DFT-LDA predicts that Ru$_{4}$AlGe$_{3}$ in Im$\bar{3}$m has a longitudinal acoustic velocity (polycrystalline average) of 6.077 km/s, a transverse sound velocity v$_{t}$ of the polycrystalline aggregate of 3.080 km/s and an elastic Debye temperature θ$_{D}$ of 436.5 K.

GGA-PBEsol gives PdPt$_{3}$Ge$_{4}$ in Pm a longitudinal acoustic velocity (polycrystalline average) of 4.377 km/s, a transverse sound velocity v$_{t}$ of the polycrystalline aggregate of 2.201 km/s and an elastic Debye temperature θ$_{D}$ of 291.1 K.

HISS gives Hf$_{2}$SiGe in Pmn2$_{1}$ a longitudinal acoustic velocity (polycrystalline average) of 5.101 km/s, a transverse sound velocity v$_{t}$ of the polycrystalline aggregate of 2.955 km/s and an elastic Debye temperature θ$_{D}$ of 377.0 K.

r²SCAN gives MoPd$_{3}$Se$_{8}$ in R$\bar{3}$ a longitudinal acoustic velocity (polycrystalline average) of 4.472 km/s, a transverse sound velocity v$_{t}$ of the polycrystalline aggregate of 2.212 km/s and an elastic Debye temperature θ$_{D}$ of 273.0 K.

GGA-PBEsol gives Sc$_{3}$RuLiAg in I4/mmm a longitudinal acoustic velocity (polycrystalline average) of 4.936 km/s, a transverse sound velocity v$_{t}$ of the polycrystalline aggregate of 2.661 km/s and an elastic Debye temperature θ$_{D}$ of 336.0 K.

GGA-PBEsol gives ScPdCu3Ni in R3m a longitudinal acoustic velocity (polycrystalline average) of 5.506 km/s, a transverse sound velocity v$_{t}$ of the polycrystalline aggregate of 2.922 km/s and an elastic Debye temperature θ$_{D}$ of 413.8 K.

GGA-PBEsol predicts that Fe$_{2}$Pt$_{3}$Mn in C2/m (remark: not the ground state) has a longitudinal acoustic velocity (polycrystalline average) of 4.695 km/s, a transverse sound velocity v$_{t}$ of the polycrystalline aggregate of 2.539 km/s and an elastic Debye temperature θ$_{D}$ of 353.2 K.

r²SCAN predicts that Mn$_{5}$Os in Cmmm (remark: doubtful: it relaxed to a cell whose proportions differ from the given one's by over 8%) has a longitudinal acoustic velocity (polycrystalline average) of 4.827 km/s, a transverse sound velocity v$_{t}$ of the polycrystalline aggregate of 2.880 km/s and an elastic Debye temperature θ$_{D}$ of 399.6 K.

PET-OMAD-S (machine-learned potential) predicts that CsCl-type YRh has a longitudinal acoustic velocity (polycrystalline average) of 4.295 km/s, a transverse sound velocity v$_{t}$ of the polycrystalline aggregate of 1.948 km/s and an elastic Debye temperature θ$_{D}$ of 243.8 K.

MACE-MPA-0 (machine-learned potential) gives NbRh$_{2}$ in Fd$\bar{3}$m a longitudinal acoustic velocity (polycrystalline average) of 5.544 km/s, a transverse sound velocity v$_{t}$ of the polycrystalline aggregate of 2.882 km/s and an elastic Debye temperature θ$_{D}$ of 384.4 K.

GGA-PBEsol gives Cu2Au2Ag in C2/c a longitudinal acoustic velocity (polycrystalline average) of 3.752 km/s, a transverse sound velocity v$_{t}$ of the polycrystalline aggregate of 1.462 km/s and an elastic Debye temperature θ$_{D}$ of 200.9 K.

PET-OMat-S (machine-learned potential) predicts that ZrNiCuAl in F$\bar{4}$3m has a longitudinal acoustic velocity (polycrystalline average) of 5.362 km/s, a transverse sound velocity v$_{t}$ of the polycrystalline aggregate of 2.517 km/s and an elastic Debye temperature θ$_{D}$ of 344.7 K.

PET-OMAD-S (machine-learned potential) gives Hf$_{3}$SnO$_{8}$ in P$\bar{4}$3m a longitudinal acoustic velocity (polycrystalline average) of 5.107 km/s, a transverse sound velocity v$_{t}$ of the polycrystalline aggregate of 1.680 km/s and an elastic Debye temperature θ$_{D}$ of 256.6 K.

GGA-PBEsol predicts that NbWMoC$_{3}$ in Cm has a longitudinal acoustic velocity (polycrystalline average) of 7.660 km/s, a transverse sound velocity v$_{t}$ of the polycrystalline aggregate of 4.412 km/s and an elastic Debye temperature θ$_{D}$ of 664.5 K.

GGA-PBEsol predicts that Y$_{2}$Zn$_{2}$NiPtGe$_{4}$ in C222 has a longitudinal acoustic velocity (polycrystalline average) of 4.747 km/s, a transverse sound velocity v$_{t}$ of the polycrystalline aggregate of 2.523 km/s and an elastic Debye temperature θ$_{D}$ of 326.4 K.

r²SCAN gives ReCu4In in F-43m a longitudinal acoustic velocity (polycrystalline average) of 4.699 km/s, a transverse sound velocity v$_{t}$ of the polycrystalline aggregate of 2.222 km/s and an elastic Debye temperature θ$_{D}$ of 314.5 K.

BEEF-vdW gives BeCd$_{3}$Te$_{3}$Se in R3m a longitudinal acoustic velocity (polycrystalline average) of 3.381 km/s, a transverse sound velocity v$_{t}$ of the polycrystalline aggregate of 1.747 km/s and an elastic Debye temperature θ$_{D}$ of 184.5 K.

GGA-PBEsol gives CaIrCu in Imma a longitudinal acoustic velocity (polycrystalline average) of 4.467 km/s, a transverse sound velocity v$_{t}$ of the polycrystalline aggregate of 2.291 km/s and an elastic Debye temperature θ$_{D}$ of 298.9 K.

PET-OMAD-S (machine-learned potential) predicts that TaCr in Pm$\bar{3}$m has a longitudinal acoustic velocity (polycrystalline average) of 4.585 km/s, a transverse sound velocity v$_{t}$ of the polycrystalline aggregate of 2.035 km/s and an elastic Debye temperature θ$_{D}$ of 281.6 K.

GGA-PBEsol predicts that NbCuAg in P6$_{3}$/mmc has a longitudinal acoustic velocity (polycrystalline average) of 5.309 km/s, a transverse sound velocity v$_{t}$ of the polycrystalline aggregate of 2.828 km/s and an elastic Debye temperature θ$_{D}$ of 381.7 K.

PBEsol+D3(BJ) gives Ag$_{2}$AlGaS$_{4}$ in I$\bar{4}$ a longitudinal acoustic velocity (polycrystalline average) of 4.809 km/s, a transverse sound velocity v$_{t}$ of the polycrystalline aggregate of 2.027 km/s and an elastic Debye temperature θ$_{D}$ of 250.5 K.

MACE-MPA-0 (machine-learned potential) gives Cs$_{3}$TeO$_{4}$Cl in P$\bar{4}$3m a longitudinal acoustic velocity (polycrystalline average) of 2.360 km/s, a transverse sound velocity v$_{t}$ of the polycrystalline aggregate of 1.307 km/s and an elastic Debye temperature θ$_{D}$ of 138.6 K.

MACE-MPA-0 (machine-learned potential) gives Ba$_{2}$NbSnO$_{6}$ in Fm$\bar{3}$m a longitudinal acoustic velocity (polycrystalline average) of 5.244 km/s, a transverse sound velocity v$_{t}$ of the polycrystalline aggregate of 3.308 km/s and an elastic Debye temperature θ$_{D}$ of 440.9 K.

GGA-PBEsol gives Ti8LiPtCu2 in C2/m (remark: doubtful: it relaxed to a cell whose proportions differ from the given one's by over 8%) a longitudinal acoustic velocity (polycrystalline average) of 5.463 km/s, a transverse sound velocity v$_{t}$ of the polycrystalline aggregate of 2.768 km/s and an elastic Debye temperature θ$_{D}$ of 373.1 K.

GGA-PBEsol predicts that Mg$_{2}$Cd$_{3}$SeS$_{4}$ in Cm has a longitudinal acoustic velocity (polycrystalline average) of 4.465 km/s, a transverse sound velocity v$_{t}$ of the polycrystalline aggregate of 2.063 km/s and an elastic Debye temperature θ$_{D}$ of 238.3 K.

PET-OMAD-S (machine-learned potential) gives RhIn$_{2}$ in Fm$\bar{3}$m a longitudinal acoustic velocity (polycrystalline average) of 3.932 km/s, a transverse sound velocity v$_{t}$ of the polycrystalline aggregate of 1.753 km/s and an elastic Debye temperature θ$_{D}$ of 214.2 K.

PET-OMat-S (machine-learned potential) gives Mn$_{2}$OsSn in F$\bar{4}$3m a longitudinal acoustic velocity (polycrystalline average) of 3.037 km/s, a transverse sound velocity v$_{t}$ of the polycrystalline aggregate of 1.761 km/s and an elastic Debye temperature θ$_{D}$ of 236.1 K.

MACE-MPA-0 (machine-learned potential) predicts that K$_{2}$SnNbO$_{6}$ in Fm$\bar{3}$m has a longitudinal acoustic velocity (polycrystalline average) of 6.872 km/s, a transverse sound velocity v$_{t}$ of the polycrystalline aggregate of 3.948 km/s and an elastic Debye temperature θ$_{D}$ of 542.6 K.

GGA-PBEsol predicts that CoGeSi in P2$_{1}$/m has a longitudinal acoustic velocity (polycrystalline average) of 6.199 km/s, a transverse sound velocity v$_{t}$ of the polycrystalline aggregate of 3.393 km/s and an elastic Debye temperature θ$_{D}$ of 474.8 K.

GGA-PBEsol gives Sc$_{2}$Rh$_{2}$Zn in Immm a longitudinal acoustic velocity (polycrystalline average) of 5.105 km/s, a transverse sound velocity v$_{t}$ of the polycrystalline aggregate of 2.322 km/s and an elastic Debye temperature θ$_{D}$ of 303.6 K.

PET-OMat-S (machine-learned potential) predicts that NiAg$_{7}$ in Fm$\bar{3}$m has a longitudinal acoustic velocity (polycrystalline average) of 3.650 km/s, a transverse sound velocity v$_{t}$ of the polycrystalline aggregate of 1.594 km/s and an elastic Debye temperature θ$_{D}$ of 208.9 K.

PET-OMAD-S (machine-learned potential) gives ScPtAs in F-43m a longitudinal acoustic velocity (polycrystalline average) of 4.438 km/s, a transverse sound velocity v$_{t}$ of the polycrystalline aggregate of 2.223 km/s and an elastic Debye temperature θ$_{D}$ of 278.7 K.